elpasolite-type GaNaK₂F₆ in No. 225 by DFT-r2SCAN → magnetic moment 0.00 μB per atom